{"formula": "SnNi3N", "sg": "#221", "case": "+3% equibiaxial strain in (111)", "xc": "r2SCAN", "cell parameter a [Å]": 3.898, "mass density [g cm⁻³]": 8.683, "average nearest-neighbor distance [Å]": 2.098, "smallest first-neighbour distance of nitrogen [Å]": 1.949, "first-shell N bond distance (max.) [Å]": 1.949, "strain component in the direction normal to (111) [%]": -3.754}
{"formula": "TiYGe", "sg": "#129", "xc": "r2SCAN", "remark": "without LO-TO splitting", "highest-frequency Γ mode without LO–TO splitting [cm-1]": 275}
{"formula": "TaNb2TiC4", "sg": "#47", "xc": "r2SCAN", "E_form [eV/atom]": -0.8}
{"formula": "TiLi2TeO6", "sg": "#225", "xc": "mBEEF", "optical transition energy (median) [eV]": 7.122}
{"formula": "LiInSSe", "sg": "I212121", "case": "+3% uniaxial strain along [100]", "xc": "r2SCAN+D3(BJ)", "lowest Γ-point phonon frequency excluding acoustic modes (imaginary reported as negative) [cm-1]": 76.52, "mean electronic dielectric constant ε∞": 5.003, "mean long-wavelength refractive index": 2.237}
{"formula": "Ru5Nb", "sg": "#65", "xc": "r2SCAN", "average volume per atom [Å3/atom]": 14}
{"formula": "ThCdK2TeS3", "sg": "#6", "xc": "r2SCAN", "mass density [g cm⁻³]": 4.523, "average nearest-neighbor distance [Å]": 2.891, "cell parameter a [Å]": 7.615, "unit cell dimension b [Å]": 4.193, "lattice parameter c [Å]": 7.943, "angle β between the conventional lattice vectors a and c [deg]": 110.7}
{"formula": "Rh3CuLi2S6", "sg": "#148", "xc": "PBEsol", "remark": "doubtful", "mean electronic dielectric constant ε∞": 23.20, "mean long-wavelength refractive index": 4.817}
{"formula": "NbTaSc6O2", "sg": "#225", "xc": "PBEsol", "average volume per atom [Å3/atom]": 17}
{"formula": "AsAt3", "sg": "R-3", "case": "at 1.5 GPa", "xc": "HSE06+D3", "cell parameter a [Å]": 7.151, "lattice parameter c [Å]": 19.88, "mass density [g cm⁻³]": 7.976, "average nearest-neighbor distance [Å]": 2.818, "smallest first-neighbour distance of astatine [Å]": 2.818, "first-shell At bond distance (max.) [Å]": 3.037}
{"formula": "VAu4", "sg": "I4/mmm", "case": "-1.5% biaxial strain in the (001) plane", "xc": "PBEsol", "electronic density of states near the Fermi level (within about 0.2 eV) [states/eV per atom]": 0.603, "elastic strain energy [meV per atom]": 3.164, "mean in-plane stress σ∥ (positive = tensile) [GPa]": -1.914}
{"formula": "NbSi5C6", "sg": "P3m1", "xc": "GFN1-xTB (tight binding)", "average volume per atom [Å3/atom]": 12}
{"formula": "In2CuPSe2", "sg": "#119", "case": "4 GPa", "xc": "HSE06", "theoretical electronic band gap [eV]": 1.0}
{"formula": "CsMgInBr2Cl4", "sg": "C2", "xc": "PBEsol", "lowest Γ-point phonon frequency excluding acoustic modes (imaginary reported as negative) [cm-1]": 35.98, "mean electronic dielectric constant ε∞": 2.855, "mean long-wavelength refractive index": 1.690}
{"formula": "Ti5Mg", "sg": "#187", "xc": "PBEsol", "remark": "without LO-TO splitting", "highest-frequency Γ mode without LO–TO splitting [cm-1]": 271}
{"formula": "In3S", "sg": "#166", "case": "using the In3Se cell parameters", "xc": "PBEsol+D3(BJ)", "electronic density of states near the Fermi level (within about 0.2 eV) [states/eV per atom]": 0.380, "average Fermi velocity [10⁵ m/s]": 8.271}
{"formula": "YLaO3", "sg": "#187", "xc": "PBEsol", "lowest Γ-point phonon frequency excluding acoustic modes (imaginary reported as negative) [cm-1]": 97.26, "lattice thermal conductivity (κxx + κyy + κzz)/3 at room temperature [W/(m·K)]": 11.38, "lattice thermal conductivity perpendicular to the c axis at room temperature [W/(m·K)]": 9.326, "κL,c(300 K) [W/(m·K)]": 15.50, "isotropic average of the lattice thermal conductivity tensor at room temperature in the absence of isotopic disorder [W/(m·K)]": 11.39}
{"formula": "TaLuC2", "sg": "#166", "xc": "PET-OMat-S (machine-learned potential)", "remark": "without LO-TO splitting", "highest-frequency Γ mode without LO–TO splitting [cm-1]": 682}
{"formula": "RhCo2Fe", "sg": "#119", "case": "4 GPa", "xc": "WC", "net spin moment [μB/atom]": 1.6}
{"formula": "SnPb3Te4", "sg": "#166", "xc": "optB86b-vdW", "remark": "doubtful", "electron band mass [m₀]": 0.13}
{"formula": "Hf4InC2Se", "sg": "P-6m2", "xc": "PBEsol+SOC", "electronic density of states near the Fermi level (within about 0.2 eV) [states/eV per atom]": 0.186}
{"formula": "Zr3TiO8", "sg": "P-43m", "xc": "AM05", "average volume per atom [Å3/atom]": 11}
{"formula": "Zn2Cu3Ta", "sg": "#123", "xc": "HSE06", "electronic density of states near the Fermi level (within about 0.2 eV) [states/eV per atom]": 0.317}
{"formula": "Au2In2PbSb", "sg": "R3m", "xc": "PBEsol", "electronic density of states near the Fermi level (within about 0.2 eV) [states/eV per atom]": 0.361, "VRH shear modulus G [GPa]": 12.50, "Young's modulus (Voigt–Reuss–Hill average) [GPa]": 35.39, "c11 [GPa]": 88.71, "c12 [GPa]": 58.95, "c13 [GPa]": 61.55}